| Formula | Case | Method | Remark | Removal energy of the most easily removed site found, with surface species providing any ligands [eV] |
|---|---|---|---|---|
| 4H-polytype SiC(000-1) with a single H on each top C atom, after it has adsorbed 12.2 O per nm² | removal of one surface atom as Si(g), 0.98 nm² slab cell | r2SCAN+rVV10 | not checked against measurements; a rebuilt layer, which a real surface needn't reach; an upper bound; on the hexagonally stacked one of this polytype's two terraces | 12.98 |